crystal & space group & system & method & remark & result \\
\hline
Ir2CuZn & P4mm & - & BEEF-vdW & - & density of states within about 0.2 eV of the Fermi level 0.765 states/eV per atom; mean Fermi velocity 3.534 10⁵ m/s \\
trigonal CoAg3C6N6 & No. 162 & neutral N-on-C antisite, 32-atom cell, chemical potentials of the pure elements & LDA & doubtful: it includes the strain energy of another functional's geometry & formation energy 0.32 eV \\
rhombohedral Cu2SnCl6 & No. 148 & two-dimensional (2D) nanosheet, N = 2 layers & vdW-DF-cx & - & hole mass (harmonic mean over directions) 1.976 m_e \\
orthorhombic SrSiO3(010) surface & No. 33 & 11.3 Å thick layer & LDA & doubtful: it includes the strain energy of another functional's geometry & surface energy 0.75 J/m² \\